First-principles data

We ran ωB97X-D3(BJ) on gaseous PtF(acac) (name: (acetylacetonato)fluoroplatinum) and found that its net Hirshfeld charge on the Pt atom is 0.42 e, its net Hirshfeld charge on the F atom is -0.37 e and its Hirshfeld charge on the acac ligand is -0.05 e.